First-principles data

Measurements on unstrained AlSb (F-43m) find an electron mass of 0.3 m_e (optical). optB88-vdW gives wurtzite AlSb in P63mc (+0.75% biaxial strain in the (0001) plane) an average electron effective mass of 0.15 m_e.
PET-MAD-S 1.6 (machine-learned potential) gives In7GaP4As4 in Pmm2 an enthalpy of formation of -0.38 eV atom⁻¹.
MACE-MPA-0 (machine-learned potential) predicts that Ga₂AlBN₄ in P3m1, trigonal has a volume of 10.0 Å3/atom.
PBEsol predicts that InAlP₂ in P-4m2, tetragonal (+2% [001] uniaxial strain) has an a of 3.981 Å, a c-axis lattice parameter of 5.775 Å, a crystal density of 3.698 g/cm^3, an average nearest-neighbor distance of 2.426 Å, a shortest center-to-vertex distance in the P coordination polyhedron of 2.390 Å and a maximum distance from P to its first-shell neighbors of 2.531 Å.
PBEsol predicts that Ba2Zr2Pt3O8 in I4/mmm (on the lattice of Ba2Zr2Ni3O8) has an average nearest-neighbor distance of 2.114 Å and an average Pt-site bond length (4 nearest neighbors) of 1.947 Å.
PBE+D3(BJ) gives Sn₂S₃Se in P3m1, trigonal (-3.6% biaxial strain in (0001), no Poisson relaxation) (remark: doubtful: the gap is so narrow that the bands may be inverted) an average electron effective mass of 0.29 m_e.
PBE predicts that NaLaHf₂Te₆ in Amm2, orthorhombic has a volume of 36.2 Å3/atom.
Experiment gives YNbO4 (C2/c) an optical gap of 4.3 eV (luminescence excitation spectrum). HSE06@PBE predicts that YNbO₄ in P2₁, monoclinic has a calculated Eg (direct) of 4.892 eV.